First-principles data

formula  symmetry  case  functional  remark  result
SrPdSi  P2$_1$3, No. 198  (001) face, slab thickness = 13.0 Å  vdW-DF  doubtful: it includes the strain energy of another functional's geometry  surface energy per unit area 1.1 J m⁻²
ordered K$_{0.5}$Rb$_{1.5}$TeBr$_4$I$_2$  Pm, No. 6  -  HSE06  -  enthalpy of formation -1.1 eV/atom
Zr$_3$SnN  Cmcm, No. 63  (100) face, slab thickness = 5.1 Å  r2SCAN  -  density of electronic states g(E) within roughly 0.2 eV on either side of the Fermi level 0.755 states/eV per atom
NaHgSe  C2/m, No. 12  -  PBEsol  doubtful: it relaxed to a cell whose proportions differ from the given one's by over 8%  enthalpy of formation -0.6 eV/atom